Calculated properties

| Formula | Symmetry | System | Method | Remark | γ_surf [J/m2] |
|---|---|---|---|---|---|
| (010)-oriented palladium diselenide surface | Pa-3 | 6.3 Å film | DFT (PBE) | doubtful: it includes the strain energy of another functional's geometry | 0.09 |